Calculated properties

C1 In1 Zr3 [C2/m], neutral zirconium vacancy (15-fold site), 30-atom cell, from the pure elements
functional: HSE06
remark: doubtful: it includes the strain energy of another functional's geometry
energy of formation: 4.95 eV

cinnabar-phase cadmium telluride, molybdenum dopant on a cadmium site, 1 in 12
functional: PBEsol
remark: doubtful: the moment doesn't fit the electron count, so bands are partly filled on this k-mesh
net spin magnetization integrated over the cell: 2.11 Bohr magnetons
highest spin moment of any atom: 1.608 Bohr magnetons

Al2 S2 Se1 [I41md]
functional: r2SCAN+D3(BJ)
remark: doubtful: it includes the strain energy of another functional's geometry
formation energy per atom: -1.20 eV/atom

Yb2Ni4AsP3 [Amm2]
functional: r²SCAN
bulk modulus: 131 GPa